First-principles data

When lithium metasilicate (Li₂SiO₃) (Cmc2₁) is calculated with G0W0 from r2SCAN, the computed excess of the least direct gap over the band gap by G0W0, before the exciton is 0.36 eV. We ran G0W0 from r2SCAN on Ra2DyNbO6 (Fm-3m) (remark: 4f levels left out) and found that its computed excess of the least direct gap over the band gap by G0W0, before the exciton is 0.00 eV. We ran G0W0 from r2SCAN on O3-NaScO2 (R-3m) and found that its computed excess of the least direct gap over the band gap by G0W0, before the exciton is 0.70 eV. When P₂Te₂O₉ (Cc) is calculated with G0W0 from r2SCAN, the computed excess of the least direct gap over the band gap by G0W0, before the exciton is 0.00 eV. We ran G0W0 from r2SCAN on barium tellurite (BaTeO₃) (P2₁/m) and found that its computed excess of the least direct gap over the band gap by G0W0, before the exciton is 0.00 eV. We ran G0W0 from r2SCAN on Ruddlesden-Popper strontium orthotitanate and found that its computed excess of the least direct gap over the band gap by G0W0, before the exciton is 0.29 eV. We ran G0W0 from r2SCAN on Mg₂Ge₃O₈ (P4₃32) and found that its computed excess of the least direct gap over the band gap by G0W0, before the exciton is 0.03 eV. When ilmenite-type TlSbO₃ is calculated with G0W0 from r2SCAN, the computed excess of the least direct gap over the band gap by G0W0, before the exciton is 0.31 eV. We ran G0W0 from r2SCAN on potassium selenate (K₂SeO₄) (P2₁/c) and found that its computed excess of the least direct gap over the band gap by G0W0, before the exciton is 0.04 eV. When SrGa₂Sb₂O₇ (R32) is calculated with G0W0 from r2SCAN, the computed excess of the least direct gap over the band gap by G0W0, before the exciton is 0.13 eV. We ran G0W0 from r2SCAN on cesium dithionate (Cs₂S₂O₆) (P6₃mc) and found that its computed excess of the least direct gap over the band gap by G0W0, before the exciton is 0.00 eV. We ran G0W0 from r2SCAN on BaZrTeO₆ (P-31c) and found that its computed excess of the least direct gap over the band gap by G0W0, before the exciton is 0.00 eV. When Ca3CdTe4 (P-43m) is calculated with G0W0 from r2SCAN, the computed excess of the least direct gap over the band gap by G0W0, before the exciton is 0.00 eV. We ran G0W0 from r2SCAN on FeAsS (P21/c) and found that its computed excess of the least direct gap over the band gap by G0W0, before the exciton is 0.11 eV. When SrHf(BO3)2 (R-3) is calculated with G0W0 from r2SCAN, the computed excess of the least direct gap over the band gap by G0W0, before the exciton is 0.12 eV. We ran G0W0 from r2SCAN on strontium tellurate (SrTeO₄) (P2₁/c) and found that its computed excess of the least direct gap over the band gap by G0W0, before the exciton is 0.01 eV.